Computed values

## low-density a-InGaZnO4 model with ρ = 5.53 g·cm⁻³, In atom (neighbours O at 2.05, 2.09, 2.10, 2.16 and 2.20 Å; nearest metal Ga at 3.00 Å; 4.78 Å from the defect) at an O vacancy holding one H (charge 0; as H on metal; the missing O was bonded to 3 In and 1 Zn; nearest metals In at 1.8 Å, Zn at 2.2 Å, In at 2.5 Å, In at 2.7 Å and In at 2.8 Å)
HSE06 on r2SCAN geometries results
remark: not checked against measurements; a learned potential made the glass; it may ionize in a larger cell; this method's Ga and In couplings were 30 to 70% too small in two measured radicals; the isotropic part lacks core polarization; this form is never the stable one in HSE06
isotropic ¹¹⁵In hyperfine coupling: 45.1 MHz
principal ¹¹⁵In hyperfine value (smallest in size): 44.5 MHz
principal ¹¹⁵In hyperfine value (middle in size): 44.7 MHz
principal ¹¹⁵In hyperfine value (largest in size): 46.1 MHz